First-principles data

formula, system, method, remark, "ω(O-H), harmonic stretch [1/cm]", d_O-H [Å], q_Bader(H) [e]
hydrogen interstitial in low-density a-InGaZnO₄ with a density of 5.24 g cm⁻³, "charge -1, hydroxyl O bonded to Zn at 1.96 and 2.16 Å and In at 2.22 Å, next O at 1.97 Å from H", r²SCAN, a learned potential made the glass; this method's wavenumbers just missed their lab check, 3411, 0.984, 0.62